First-principles data

| crystal | space group | functional | volume [Å³ per atom] |
|---|---|---|---|
| Bi<sub>2</sub>S<sub>2</sub>Se | R-3m | optB88-vdW | 27.6 |